CaAg2Zn9 [I41/amd]; r2SCAN; cell volume per atom: 16 Å³/atom
TaNb2C3 [C2/m], dilute-limit P incorporation; r2SCAN; E_sol(P_C): 1.62 eV; ΔH_sol(P on C site) at saturation: 2.66 eV; volume change per P atom substituting for C: 10.2 Å³